Simulation summary

second transition state in the aqueous cleavage of the Ta-N bond of TaO(OH)2-NHTaO(OH)2 (a cluster model of the oxidised surface of a nitride of Ta) by H3PO4, 3 further explicit waters, etchant at 1 mol/L, a path on which the metal first binds the new group; at this point: Ta-N breaks by ωB97M-V/SMD//B3LYP-D4 -> Ta-N Wiberg bond order (bond to the leaving group) 0.07, intrinsic atomic orbital charge on the central Ta 2.02 e, intrinsic atomic orbital charge on the leaving N -0.92 e